Q: What does HSE give for F on O's site next to Si on Zr's site in monoclinic ZrO2 [P21/c] (charge 0, spin 1/2, on the O site with 4 Zr at a mean 2.21 Å, about C1 symmetry, nucleus: Zr with 7 O at 2.05 to 2.28 Å, 3.43 Å from the atom with the most spin) (remark: this charge is never the stable one; the isotropic part lacks core polarization)?
A: The b(⁹¹Zr) (axial hf coupling, A∥ = a + 2b) is -1.18 MHz.